PET-OMat-S (machine-learned potential) gives Cd2Hg2S3Se [P3m1] an elastic modulus C44 of 14.00 GPa, a polycrystalline Poisson's ratio ν (Hill average) of 0.355, a vL (polycrystal) of 3.402 km/s, a transverse sound velocity vt of the polycrystalline aggregate of 1.614 km/s and a Debye temperature from elastic constants of 179.1 K. PET-MAD-S 1.6 (machine-learned potential) gives Al2CNSc4 [P-3m1] an elastic modulus C44 of 56.34 GPa, a polycrystalline Poisson's ratio ν (Hill average) of 0.220, a vL (polycrystal) of 7.274 km/s, a transverse sound velocity vt of the polycrystalline aggregate of 4.359 km/s and a Debye temperature from elastic constants of 560.8 K. PET-MAD-S 1.6 (machine-learned potential) gives TaRu3Ga2 [P4/mmm] an elastic modulus C44 of 78.63 GPa, a polycrystalline Poisson's ratio ν (Hill average) of 0.278, a vL (polycrystal) of 5.204 km/s, a transverse sound velocity vt of the polycrystalline aggregate of 2.888 km/s and a Debye temperature from elastic constants of 394.1 K. MACE-MPA-0 (machine-learned potential) predicts that Ge4SiSn [P3m1] has an elastic modulus C44 of 26.66 GPa, a polycrystalline Poisson's ratio ν (Hill average) of 0.297, an empirically predicted hardness HV of 4.583 GPa, a vL (polycrystal) of 4.625 km/s, a transverse sound velocity vt of the polycrystalline aggregate of 2.486 km/s and a Debye temperature from elastic constants of 284.0 K. SevenNet-l3i5 (machine-learned potential) gives Zr2CSb [P63/mmc] an elastic modulus C44 of 46.86 GPa, a polycrystalline Poisson's ratio ν (Hill average) of 0.341, a vL (polycrystal) of 5.301 km/s, a transverse sound velocity vt of the polycrystalline aggregate of 2.607 km/s and a Debye temperature from elastic constants of 330.9 K. SevenNet-0 (machine-learned potential) gives Au2Ga2MgSr [P-3m1] an elastic modulus C44 of 8.47 GPa, a polycrystalline Poisson's ratio ν (Hill average) of 0.390, a vL (polycrystal) of 2.946 km/s, a transverse sound velocity vt of the polycrystalline aggregate of 1.252 km/s and a Debye temperature from elastic constants of 150.3 K. PET-OMat-S+D3(BJ) (machine-learned potential) gives AgCl6Na2Rh [R3] (remark: doubtful: it relaxed to a cell whose proportions differ from the given one's by over 8%) an elastic modulus C44 of 7.53 GPa, a polycrystalline Poisson's ratio ν (Hill average) of 0.340, a vL (polycrystal) of 3.182 km/s, a transverse sound velocity vt of the polycrystalline aggregate of 1.568 km/s and a Debye temperature from elastic constants of 183.2 K. MACE-MPA-0 (machine-learned potential) predicts that Ni4Ta [I4/m] has an elastic modulus C44 of 117.5 GPa, a polycrystalline Poisson's ratio ν (Hill average) of 0.326, a vL (polycrystal) of 5.161 km/s, a transverse sound velocity vt of the polycrystalline aggregate of 2.624 km/s and a Debye temperature from elastic constants of 381.0 K.